With LAK ΔSCF on r2SCAN geometries, we obtain for a Ga atom (neighbours O at 1.81, 1.82 and 1.90 Å; H at 1.62 Å; nearest metal Ga at 3.15 Å; 1.62 Å from the defect) at an O vacancy holding one H (charge +1; as H on metal; the missing O was bonded to 2 In and 1 Ga; nearest metals Ga at 1.7 Å, In at 2.1 Å, In at 2.3 Å, Ga at 3.4 Å and Ga at 3.5 Å) in a-InGaO (In:Ga = 1:2) (remark: not checked against measurements; a learned potential made the glass; without the cell's charged background, about 0.2 eV higher per unit of positive charge) a Ga 2p chemical shift in binding energy, referenced to the average of all Ga sites in the defect-free film of 0.26 eV.
Calculations on an arsenic interstitial defect (As_i) in Mg1 Se2 Zn1 (P-4m2, tetragonal) (an ordered alloy) with r2SCAN+rVV10 yield a nearest-neighbour distance d_NN of As (neighbour: Zn), charge +1 of 2.33 angstrom, a nearest-neighbour distance d_NN of As (neighbour: Zn), charge 0 of 2.35 angstrom and a nearest-neighbour distance d_NN of As (neighbour: Zn), charge -1 of 2.31 angstrom.
Calculations on wurtzite GaN with 16.7% Be and 16.7% Zr on the cation sublattice (stress-free, one quasi-random Ga32Be8Zr8N48 cell, uniform polarization reversal through the layered hexagonal structure) with r2SCAN+rVV10 (remark: this method missed its lab check; real films switch at far lower fields) yield an ideal coercive field from the steepest point of the switching energy profile, forward of 25.5 MV/cm and a theoretical intrinsic coercivity from the steepest slope of the polarization-reversal path, backward of 24.8 MV/cm.
With r2SCAN on PBEsol geometries, we obtain for fluorine atoms randomly occupying iridium lattice sites in Al1 Ir1 (Pm-3m, cubic) (11.8 per 100 lattice sites, or 24% of the Ir sites) (remark: the lattice partly rebuilt itself on relaxing; not fully relaxed) an approximate relative contribution of iridium to the PDOS at E_F of 87 %, an approximate relative contribution of aluminum to the PDOS at E_F of 10 % and an approximate relative contribution of fluorine to the PDOS at E_F of 3 %.
Calculations on Ga at the As site near the cation-terminated In0.5Ga0.5As(001) interface with Al2O3 on top (0.7 Å into the In0.5Ga0.5As from interface 2, the lower cation-terminated (001) face of In0.5Ga0.5As against Al2O3, at a site bonded to 2 Ga + 2 In) with hybrid DFT (HSE06) (remark: one site in one model; shallow levels aren't counted; includes a wider rearrangement of the stack; the defect moves or rebonds away from this site) yield a lowest-energy charge state with the Fermi level at the In0.5Ga0.5As valence band edge of 2 e and a stable charge state at the CBM of In0.5Ga0.5As of 0.00 e.
With harmonic transition-state theory on rev-vdW-DF2, we obtain for the reaction C2* → 2 C* on Al/Co-terminated CoAl(110) precovered with 3.3 I per nm² (0.91 nm² cell) (remark: this method missed its lab check on clean surfaces' barriers; the barrier may be too high, as the path starts above the reactants' lowest state; the saddle has no imaginary mode on a rigid slab; the surface itself rearranges) a log10 of the forward rate constant in s⁻¹ at 200 °C of -6.8, a log10 of the forward rate constant in s⁻¹ at 300 °C of -3.4, a log10 of the forward rate constant in s⁻¹ at 400 °C of -1.0 and a log10 of the reverse rate coefficient in s⁻¹ per surface site at 300 °C, for unit coverages of the reacting species of -4.8.
With r2SCAN on HSE06 geometries, we obtain for boron at the magnesium position adjacent to a vacancy on the oxygen sublattice (B_Mg–V_O) in Mg1 O1 (charge +2, spin 1/2, about Cs symmetry, nucleus: Mg with 5 O at 2.03 to 2.10 Å, with the most spin) (remark: the isotropic part lacks core polarization) an A_iso(²⁵Mg) of -17.5 MHz and a b(²⁵Mg) = (A∥ − a)/2 of -2.01 MHz.
With r2SCAN with HSE06 band edges, we obtain for Nb on In's site in InAl3P4 (P-43m) (an ordered alloy, in the growth that favours it most, with chemical potentials relative to the elements of -1.45 eV for Nb and 0 eV for In) (remark: not checked against measurements) a formation energy E_f of the defect with charge +2 for a Fermi level at the top of the valence band of 1.23 eV, a formation energy E_f of the defect with charge +1 for a Fermi level at the top of the valence band of 1.70 eV, a formation energy E_f of the defect with charge 0 for a Fermi level at the top of the valence band of 2.72 eV, a formation energy E_f of the defect with charge -1 for a Fermi level at the top of the valence band of 5.18 eV, a formation energy E_f of the defect with charge -2 for a Fermi level at the top of the valence band of 8.12 eV and an E_form (E_F at midgap) of 2.72 eV.
With hybrid DFT (HSE06), we obtain for beryllium at the silicon position adjacent to chlorine at the carbon position (Be_Si–Cl_C) in 4H-SiC (P63mc, hexagonal) (on the hexagonal site of C and the quasi-cubic site of Si, net spin 0 μB at charge +1 and 1 μB at charge 0, in a metastable form at charge +1) (remark: depends on the cell's size; such barriers missed their lab check, and real ones can be far lower) a non-radiative electron-capture barrier by Marcus theory, starting from charge state +1 of 0.00 eV and an E_b (Marcus), hole capture, q = 0 of 1.78 eV.
With DFT (r2SCAN), we obtain for an O atom (of a hydroxyl; neighbours Ga at 1.94 Å (which has 4 O), In at 2.28 Å (6 O), In at 2.40 Å (4 O); H at 1.004 Å; 1.0 Å from the defect) at interstitial H (charge -1; as a hydroxyl; nearest metals Ga at 2.3 Å, Ga at 2.6 Å, In at 2.6 Å, Ga at 2.6 Å and In at 2.7 Å) in amorphous In-Ga oxide (In:Ga = 1:1) (remark: not checked against measurements; a learned potential made the glass; metals trap two of the electrons, and in HSE06 such forms are almost never as stable as charge +1; includes a lasting rearrangement of the glass; without the cell's charged background, about 0.2 eV higher per unit of positive charge; with the core hole its sign may differ) an O 1s binding energy shift in the initial-state approximation, relative to the O mean in the pristine film of 1.12 eV and an initial-state O 1s core-level binding energy shift relative to the same atom in the defect-free structure of 1.38 eV.
Calculations on the reaction Si-CH3 + HBr → Si-Br + CH4 of one molecule with one Si-CH3 bond in porous methylated silica glass (SiCOH) containing two CH3 groups per three Si (modeled by Si27C18O45H54) (mean over 3 typical bonds) with r2SCAN on r2SCAN+rVV10 geometries (remark: barely checked against measurements; the glass is a bond-switching model; probably about 0.2 eV too low, to judge by coupled cluster on molecules) yield an energy of the transition state with respect to the separated reactants (free molecule and glass) of 1.74 eV and an E_act with respect to the molecule's most favorable state next to the bond of 1.94 eV.
Calculations on polar o-HfO2 with 6.25% of the cations replaced by Er and 1.56% of the O sites left vacant as compensation ((111) film at -2% biaxial strain, one quasi-random Hf30Er2O63 cell, uniform polarization reversal through the tetragonal structure) with r2SCAN+rVV10 yield an anion switching displacement relative to the cations (mean) of 0.560 angstrom and a path-averaged dynamical charge of the anion of -1.95 e.